Calculated properties

r2SCAN meta-GGA run on Cs2KSbF6 (R3, rhombohedral) finished: ΔH_f = -2.81 eV atom⁻¹
r2SCAN meta-GGA run on Pd15Al16 (Fm-3m, cubic) finished: ΔH_f = -0.87 eV atom⁻¹
r2SCAN meta-GGA run on Ca2HfTaN4 (R-3m, rhombohedral) finished: ΔH_f = -1.62 eV atom⁻¹
r²SCAN+rVV10 run on ReAsSe (Pmn2_1, orthorhombic) finished: ΔH_f = -0.20 eV atom⁻¹